First-principles data

compound & case & functional & remark & specific surface energy [J m-2] \\
\hline
B19 MoIr & (001) surface plane, film thickness 19.2 Å & vdW-DF-cx & doubtful: it includes the strain energy of another functional's geometry & 3.16 \\